BAs (space group F-43m), Au on B's site at the As core of the 30° Shockley partial, Burgers vector 1/6⟨112⟩, line along ⟨110⟩, glide plane (111), core structure: glide set, with its core atoms paired along the line, one defect per 13.5 Å of line | dielectric-dependent r2SCAN hybrid on r2SCAN geometries (remark: the same calculation in r2SCAN missed its lab check in Si) | E_b to the dislocation (E_b > 0 attractive), E_F at midgap, q_core = 0, q_bulk = -1: 1.99 eV
2H-MoTe2 (space group P63/mmc), Ga on Mo's site, with the pure elements as reservoirs | r2SCAN+rVV10 with HSE06 band edges (remark: not checked against measurements) | formation energy with the Fermi level at midgap: 2.78 eV | stable charge state q at midgap E_F: 0.00 e
GaN(10-10) carrying 1.0 × 10¹⁴ HF cm⁻² on a termination of one OH per top Ga and one H per top N, reaction HF(g) → HF(surface, split or whole), cell area 0.99 nm² | RPBE//r2SCAN+rVV10 (remark: not checked against measurements; a rebuilt layer, which a real surface needn't reach) | mean differential reaction energy over the range from zero to this coverage: -1.02 eV
the aqueous cleavage of the Si-Si bond of SiF3-SiH2SiH3 (a cluster model of silicon) by HF, 3 further explicit waters, etchant at 1 mol/L, associative path | ωB97M-V/SMD//B3LYP-D4 (remark: this method missed its lab check; the change with temperature is unreliable; B3LYP-D4 and ωB97M-V disagree, so the saddle may be misplaced) | maximum Gibbs energy rise from the reactants or any minimum to a later transition state at 80 °C: 101.2 kJ mol⁻¹ | base-10 logarithm of the per-bond Eyring rate in s⁻¹ at 80 °C and an etchant concentration of 1 mol L⁻¹: -2.1
pristine surface of amorphous InGaZnO4, surface O atom (bonded to Ga and In, and to In of the adsorbate; 0.1 Å below the adsorbate-free surface's top heavy atom) beside adsorbed InCp (with a ligand detached from its metal), 0.86 nm⁻² coverage | r2SCAN on r2SCAN+rVV10 geometries (remark: one small patch, and a learned potential made the glass; partly dissociated, with a bond stretched by over 18%) | ground-state Bader charge of O: -1.25 e | Q_Bader of O (final state, incl. core-hole charge): -0.78 e
amorphous GaZnO_x (Ga/Zn = 2/1), Ga atom (bonded to 4 O; 3.11 Å from the defect) at interstitial H (charge +1; as a hydroxyl; nearest metals Zn at 2.3 Å, Ga at 2.4 Å, Zn at 2.8 Å, Ga at 3.0 Å and Ga at 3.1 Å) | LAK on r2SCAN geometries (remark: such values missed their lab check; a learned potential made the glass; the sign means little, as η is near 1) | ⁷¹Ga quadrupole coupling C_Q (eQV_zz/h): 15.3 MHz
Rh (space group Fm-3m, No. 225), foreign Co atom on the (111) crystal face, Co adatom in a terrace hcp hollow of the unreconstructed stepped (332) surface, 12.3 Å terraces separated by close-packed B steps with triangular microfacets, one adatom per 8.0 Å of step | PBEsol | vertical distance above the unrelaxed terrace plane: 1.63 Å | shortest Co-Rh interatomic distance: 2.32 Å
Se vacancy decorated with Cl near the amorphous HfO2/monolayer WSe2 interface, 1.6 Å from interface 1, on the WSe2 monolayer side | HSE06+D3(BJ) (remark: one site in one model; not checked against measurements) | binding energy of Cl relative to a free Cl atom (positive if bound), charge state 0 before and after binding: 3.54 eV | passivation energy relative to a free Cl atom (positive for binding), E_F at the valence-band edge of monolayer WSe2: 4.78 eV | atomic Cl binding energy (positive if bound), E_F at mid-gap of single-layer WSe2: 3.90 eV